r2SCAN gives Ti on Si's site next to a vacancy of N in beta-Si3N4 (P63/m) (on the N site with 3 Si neighbours at a mean 1.73 Å, net spin 0 μB at charge +3 and 1 μB at charge +2, in a metastable form at charge +2) (remark: it has rearranged away from the named sites; one charge is never the lowest (negative U)) a mass-weighted displacement ΔQ between charge states +3 and +2 of 1.60 amu^½ Å and a maximum ionic displacement between the +3 and +2 charge states of 0.19 angstrom.
HSE06 on r²SCAN geometries gives silicon on the phosphorus sublattice at the P-core 30° Shockley partial dislocation in cubic aluminum monophosphide (F4̄3m, #216) (Burgers vector 1/6⟨112⟩, line along ⟨110⟩, glide plane (111), core structure: glide set, with its core atoms paired along the line, one defect per 15.5 Å of line) (remark: the same calculation in r2SCAN missed its lab check in Si; includes the potential of a charged line, which depends on the cell) a binding energy to the dislocation (positive = attractive) at a Fermi level 1.08 eV above the VBM of 1.13 eV and a binding energy to the dislocation (positive = attractive) at a Fermi level 1.72 eV above the VBM of 1.13 eV.
DD-PBE0 on HSE06 geometries gives chromium on the aluminum site in aluminium nitride (charge -1, spin 2, about C3v symmetry, nucleus: Cr with 4 N at 2.03 to 2.07 Å, part of the defect and with the most spin) a Voronoi spin population of the atom of 3.570 electrons.
rev-vdW-DF2 predicts that an ordered monolayer of the aminosilane C10H12F5NSi (O-H* + R-SiMe2(NMe2) → O-SiMe2R* + HNMe2, R = pentafluorophenyl) on hydroxylated α-Al₂O₃(0001) surface with 15.3 bridging OH groups per nm² (molecular coverage 2.56 nm⁻², 2 per periodic cell) has a mean number of surface anchoring bonds of 1 per molecule and a mean bonding distance between silicon in the molecule and oxygen in the surface of 1.65 angstrom.
r²SCAN ΔSCF on r²SCAN+rVV10 geometries predicts that a C atom (bonded to H, 2 C and Ru; one of 5 alike) of intact adsorbed Ru(EtCp)2 on clean (0001) surface of ruthenium (adsorbate coverage of 0.99 per nm²) (remark: not checked against measurements; at best metastable, as a reacted form is lower) has an initial-state part of the C 1s shift (relative to C bonded to H, 2 C and Ru in gaseous Ru(EtCp)2, a mean over 5 such atoms, after adding the adsorbate-free surface's work function) of 2.10 eV.
r²SCAN+rVV10 gives Ir(100) + 3.4 F/nm² (adsorbed on the bare surface) (1.18 nm² surface cell) (remark: from a provisional projection) a mean ICOHP per F–Ir bond, added F with 2 Ir neighbours of -2.28 eV and an average F–Ir ICOBI of added F atoms coordinated to 2 Ir of 0.25.
ωB97M-V//ωB97X-D3(BJ) predicts that gaseous Co(acac)(CO) (name: (acetylacetonato)(carbonyl)cobalt) has a Co 3d contribution to the orbital from which the electron is removed in vertical ionisation of 94 % and a hole-orbital RMS radius (vertical ionisation) of 1.0 angstrom.
PBEsol ΔSCF on r²SCAN+rVV10 geometries gives a Cu atom (in C5H12CuNO; bonded to O and N, and to 2 Si of the surface) of the adsorbed product of the step Si-H* + Cu(dmap)2 → Si-Cu(dmap)* + Hdmap (dmap = 1-dimethylamino-2-propoxo) on Si(100)-(2×1), with one H on each dimer atom (coverage 0.85 per nm²) (remark: its lab check passed, but had no case like this; its calibration, in a metal, may not carry over; the product may have lower forms; less sure for a transition metal in a compound) a Cu 2p3/2 core ionization energy (relative to the vacuum level of the surface with no adsorbate, calibrated using one experimental peak) of 937.53 eV.